Simulation summary

Within r2SCAN+rVV10 shifted to the HSE06 gap, PbSn3S4 in Pm is found to have a refractive index extrapolated to infinite wavelength of 3.61, an ε_∞ of 13.1, a refractive index n (λ = 589 nm) of 4.78, a long-wavelength birefringence of 0.431, a double refraction for 589 nm light of 0.881 and an energy at which direct absorption first reaches 1 per micrometre of 1.54 eV.